Computed values

Crystal, Symmetry, Method, Remark, Formation energy [eV/atom]
Pb2AlTaO6, P4/mmm, PBE, doubtful: it includes the strain energy of another functional's geometry, -2.23